First-principles data

compound & symmetry & functional & calculated band-gap energy (incl. SOC) [eV] \\
\hline
tetragonal Sr$_2$Ag$_3$InBi$_4$ & P$\bar{4}$m2, no. 115 & r2SCAN+rVV10 & 0.00 \\
rhombohedral BaNiIrZn & R3m, no. 160 & r²SCAN & 0.00 \\